Simulation summary

Crystal, Space group, Theory, Atomic volume [Å3/atom]
monoclinic As1 Mg2 P3 Si2, C2, DFT-r2SCAN, 21
tetragonal intermetallic Hf₄RhZn, P4/mmm, MACE-MPA-0 (machine-learned potential), 19